Calculated properties

* (101) face of α-cristobalite (SiO2) bearing 4.9 single silanols (≡Si–OH) per square nanometre, reaction La-O-H* + InMe3 → La-O-InMe2* + CH4 (next cycle's ligand exchange; following O-H* + LaCp3 → O-La(C5H5)2* + CpH and then O-La(C5H5)2* + H2O → O-La(C5H5)(OH)* + CpH and then O-La(C5H5)(OH)* + H2O → O-La(OH)2* + CpH; the grafted La is bonded to two O and two OH of the surface), 1.63 nm² cell: transition-state theory on HSE06-D3(BJ)//r2SCAN+rVV10 (remark: r2SCAN+rVV10 missed its lab check on barriers; a higher saddle may lie on the way; the reference surface relaxed to a lower form; the starting fragment isn't quite the equation's) log10 of the rate of crossing the barrier in s⁻¹ (from the gas at 1 Torr, per free site, 300 °C) 2.5, log10 of the rate of crossing the barrier in s⁻¹ (from the gas at 1 Torr, per free site, 400 °C) 2.2, log10 of the rate constant of crossing the barrier in s⁻¹ (from the adsorbed state, 100 °C) 0.2, log10 of the rate constant of crossing the barrier in s⁻¹ (from the adsorbed state, 200 °C) 2.6, log10 of the rate constant of crossing the barrier in s⁻¹ (from the adsorbed state, 300 °C) 4.1, log10 of the rate constant of crossing the barrier in s⁻¹ (from the adsorbed state, 400 °C) 5.2
* reaction AlH3(N(CH3)3)* → AlH3* + N(CH3)3* on Al/Ni-terminated NiAl(110) precovered with 3.0 Me-amd per nm², 1.64 nm² cell, Me-amd: N,N'-dimethylacetamidinate: harmonic transition-state theory on RPBE//rev-vdW-DF2 (remark: getting through the layer probably has a higher barrier; may be too fast, as any rise to the separated fragments isn't counted) log10 of the reaction probability per collision from the gas (300 °C, if the layer doesn't block it) -30.5
* a-InGaZnO (In:Ga:Zn = 1:3:6), O atom (neighbours Zn at 1.88 Å (which has 3 O), Ga at 1.94 Å (4 O), Zn at 2.04 Å (4 O), Zn at 2.22 Å (4 O); 2.75 Å from the defect) at an O vacancy (charge +2; the missing O was bonded to 4 Zn; nearest metals Zn at 2.1 Å, Zn at 2.6 Å, Zn at 2.8 Å, Zn at 2.9 Å and Ga at 3.5 Å): r2SCAN ΔSCF (remark: not checked against measurements; a learned potential made the glass; without the cell's charged background, about 0.2 eV higher per unit of positive charge) core-level O 1s binding-energy shift (relative to its element's mean in the defect-free film) 0.91 eV
* β-Ga2O3, defect pair of gallium-site beryllium and gallium-site tin, charge +1, spin 1/2, on the Ga site with 4 O at a mean 1.84 Å and the Ga site with 6 O at a mean 2.00 Å, about Cs symmetry, nucleus: Sn with 6 O at 2.02 to 2.09 Å, part of the defect, 3.58 Å from the atom with the most spin: hybrid DFT (HSE06) (remark: the isotropic part lacks core polarization) isotropic ¹¹⁹Sn hyperfine coupling a 0.35 MHz, axial ¹¹⁹Sn hyperfine coupling b (A∥ = a + 2b) -0.58 MHz
* elementary step AlClI* → AlI* + Cl* on the Al/Cu-terminated θ-CuAl2(101) surface: r2SCAN+rVV10//rev-vdW-DF2 (remark: the same calculation in rev-vdW-DF2 missed its lab check; the surface itself rearranges) activation barrier from the adsorbed reactant 0.36 eV
* a 5-layer stack of InSe in AbbA BccB AbbA CaaC AbbA stacking, sites lettered from the bottom, anions in capitals: DFT (LDA) (remark: not checked against measurements) lattice constant (fixed at the lone layer's) 3.951 Å, electrostatic potential step (vacuum above minus below) -2.8 mV, out-of-plane 2D polarization (positive upward) -0.025 pC/m
* Hf0.5Zr0.5O2:Tm (Pca2₁, 12.5% cation-site substitution, 3.12% of O sites vacant for charge balance), stress-free, one quasi-random Hf14Zr14Tm4O62 cell, uniform polarization reversal with the polar and spacer layers swapping roles: DFT (r2SCAN) (remark: the same calculation in r2SCAN+rVV10 missed its lab check; real films switch at far lower fields) intrinsic coercive field from the path's steepest slope (forward) 6.3 MV/cm, intrinsic coercive field from the path's steepest slope (backward) 1.2 MV/cm
* amorphous HfO2 with 6.7 OH per nm², then modified (added HF: 0.8 per nm²), recoil ejection of F from the surface, kick along the outward normal to the F atom, which has 1 F-Hf bond to the surface and lies 0.48 Å below the highest atom, 1.19 nm² cell at 0 K, one trajectory after a recoil of 8.904 eV: r2SCAN molecular dynamics (remark: the fragment may still share charge with the slab where its flight was stopped; a learned potential made the glass) magnetic moment within the F's atomic spheres (at 5.79 fs) 0.00 μB, magnetic moment within the F's atomic spheres (at 12.06 fs) 0.00 μB, magnetic moment within the F's atomic spheres (at 17.75 fs) 0.00 μB, magnetic moment within the F's atomic spheres (at 25.09 fs) 0.00 μB, magnetic moment within the F's atomic spheres (at 33 fs) 0.00 μB, magnetic moment within the F's atomic spheres (at 39.98 fs) 0.00 μB
* C_2O≡Si• near the interface of SiO2 on 3C-SiC(001), 0.8 Å into the 3C-SiC from interface 1, total charge 0, reaction: Si• + H2O → Si-OH + H: HISS (remark: one path at one site in one model; the bonds that change differ from those named; not checked against measurements) energy of the initial state relative to the neutral dangling bond alone and H2O in the gas -0.15 eV
* PtAl2 (Fm-3m, cubic): RPBE on rescaled r2SCAN geometries bulk density of states at the Fermi level 0.403 states/(eV atom)
* gaseous NbCl5(py), name: pentachloro(pyridine)niobium: binary-encounter-Bethe (BEB) theory on Hartree-Fock orbitals with an ωB97M-V threshold (remark: not checked against measurements) peak total electron-impact ionization cross section 29.8 Å², electron energy at the peak of the ionization cross section 75 eV
* 3C-SiC (F-43m, cubic), silicon-site platinum, 3C polytype, charge -1, spin 3/2, about Td symmetry, nucleus: C with 4 Si at 1.88 to 1.89 Å, 5.66 Å from the atom with the most spin, mean of 4 alike: DD-PBE0 on HSE06 geometries isotropic ¹³C hyperfine coupling a 1.45 MHz, axial ¹³C hyperfine coupling b (A∥ = a + 2b) 0.06 MHz, net spin on the atom (in its Voronoi cell) 0.002 electrons
* transition state of the gas-phase ligand exchange Ti(N(CH3)2)3Cp + Si2H6 → TiH(N(CH3)2)2Cp + CH3N(CH3)SiH2SiH3, singlet path: ωB97X-D3(BJ) Si-N distance (forming bond) 2.20 Å, Si-N Mayer bond order (forming bond) 0.33
* a rearranged form of bare β-Si3N4(0001), after replacing 2.7 N per nm² by 3 Br each, 1.50 nm² cell: r2SCAN+rVV10 (remark: a rebuilt layer, which a real surface needn't reach) number of broken back bonds in the cell 6
* amorphous Ga-Zn-O with Ga:Zn = 1:2, Ga atom (neighbours O at 1.86, 1.88 and 1.89 Å; H at 1.62 Å; nearest metal Zn at 2.93 Å; 1.62 Å from the defect) at an O vacancy holding two H (charge 0; as two H on metals; the missing O was bonded to 1 Ga and 3 Zn; nearest metals Ga at 1.8 Å, Zn at 2.1 Å, Zn at 2.2 Å, Zn at 3.1 Å and Zn at 3.2 Å): LAK ΔSCF on r2SCAN geometries (remark: not checked against measurements; a learned potential made the glass; includes a lasting rearrangement of the glass) core-level Ga 2p binding-energy shift (relative to its element's mean in the defect-free film) 0.56 eV
* thermal ALD of HfSi on Si-terminated HfSi(210) (axes b < c < a) from HfCp2Cl2, then SiH2Cl2, doses: 10 Pa for 2 s then 100 Pa for 10 s, with 5 s purges: a mean-field microkinetic model on r2SCAN+rVV10//rev-vdW-DF2 (worse than guessing on published processes) (remark: this model missed its lab check; the model has no sink for the precursor's carbon, so any that stays limits growth; no growth of HfSi, with solid SiC favoured; that may be false, as this functional puts deposition too far uphill) net Hf growth per cycle (400 °C) 0.00 atoms/nm², net Si growth per cycle (400 °C) 0.00 atoms/nm²
* amorphous In-Ga-O with In:Ga = 3:1, O atom (bonded to 3 In and 1 Ga; 3.92 Å from the defect) at an O vacancy (charge 0; the missing O was bonded to 3 In and 1 Ga; nearest metals In at 1.8 Å, In at 2.0 Å, Ga at 2.1 Å, In at 2.7 Å and Ga at 3.7 Å): DFT (r2SCAN) (remark: such values missed their lab check; a learned potential made the glass; it may ionize in a larger cell) quadrupole coupling C_Q of ¹⁷O -2.14 MHz, field-gradient asymmetry η 0.12
* subsurface N interstitial at the Si-terminated NiSi2(111) surface, the most weakly bound atom of an adsorbed layer of 5.9 N atoms/nm² (3 per cell), with the others left on the surface, most stable site 2.58 to 5.16 Å deep: rev-vdW-DF2 (remark: this method missed its lab check on pure metals; the layer reconstructs the surface, and other reconstructions may be lower; a whole plane shifted sideways, so it may depend on the slab's size) energy relative to N on the surface 1.22 eV
* metal-ferroelectric-metal stack of (001)-oriented P4mm PbZr0.5Ti0.5O3 and Pd(001) electrodes at zero bias, 17 cation planes thick, ending in (Zr,Ti)O2, ordered alloy, fcc Pd strained to fit the film, abrupt single-domain model: r2SCAN+rVV10 (remark: this method missed its lab check; sensitive to spin; includes any change in the interface's bonding) change in the electron barrier on polarization switching (pointing away from the electrode minus toward it) 1.18 eV, effective screening length 0.070 Å
* ordered Hf0.5Zr0.5O2 (P-1, triclinic), hafnium-site strontium, an ordered alloy: hybrid DFT (HSE06) (remark: this charge state isn't settled) distance from the Sr atom to its nearest neighbour, O (charge +2) 2.31 Å, displacement of the Sr atom from the lattice site (charge +2) 0.77 Å
* alpha-Al2O3 (R-3c, rhombohedral), defect pair of aluminum-site gallium and oxygen-site nitrogen, charge +4, C1 symmetry: PBEsol at r2SCAN's lattice mean distance from N to 2 O neighbours (for the defect's N) 1.382 Å
* BH2OC(CF3)(CHC(CF3)(O))(ads) → BHOC(CF3)(CHC(CF3)(O))(ads) + H(ads) on Ir(211): RPBE//rev-vdW-DF2 (remark: a bond is so stretched that an adsorbate may be little more than its pieces; a lower, chelated state may have been missed; the barrier may be far too high, as the path may not begin at the reactant's lowest pose) activation barrier from the adsorbed reactant 0.86 eV
* bare tetragonal SrTiO3(001), SrO-ended, etch step CCl4(g) → CCl3 (on 1 Sr) + Cl (on 2 Sr), where the CCl3 is held only through its Cl, with no bond from its C to the surface (CCl4 breaking its C-Cl bond), 1.21 nm² cell: transition-state theory on rev-vdW-DF2//r2SCAN+rVV10 (remark: not checked against measurements; a structure isn't fully relaxed; the path was followed in a higher electronic state) log10 of the rate of crossing the barrier in s⁻¹ (from the gas at 1 Torr, per free site, 25 °C) -5.8, log10 of the rate of crossing the barrier in s⁻¹ (from the gas at 1 Torr, per free site, 250 °C) -2.2, log10 of the rate of crossing the barrier in s⁻¹ (from the gas at 1 Torr, per free site, 600 °C) -0.2, log10 of the rate constant of crossing the barrier in s⁻¹ (from the adsorbed state, 25 °C) -4.6, log10 of the rate constant of crossing the barrier in s⁻¹ (from the adsorbed state, 250 °C) 3.1, log10 of the rate constant of crossing the barrier in s⁻¹ (from the adsorbed state, 600 °C) 7.3
* Al(N(CH3)2)Cp adsorbed on Al-terminated D023-ZrAl3(110): optB88-vdW//rev-vdW-DF2 (remark: the same calculation in rev-vdW-DF2 missed its lab check) formation energy (against Al(s), CH4(g), NH3(g) and H2(g)) 5.14 eV